First-principles data

When the reaction N (adatom) + As (top layer) → N (top layer) + As (adatom) (incorporation of an adatom) on clean InAs(110) surface (lateral cell area of 1.57 nm²) is calculated with r²SCAN+rVV10, the net Bader charge of the N adatom is -1.12 e.
We ran r²SCAN+rVV10 on a neutral N atom on P's site in clean GaP(110) surface (lateral cell area of 1.25 nm²) and found that its Bader charge of the N atom in the top atomic layer is -1.54 e, its q_Bader(N), second atomic layer is -1.54 e, its Bader atomic charge of N in layer 3 is -1.52 e, its N Bader charge (4th atomic layer) is -1.52 e and its Bader charge of the N atom in the sixth atomic layer is -1.52 e.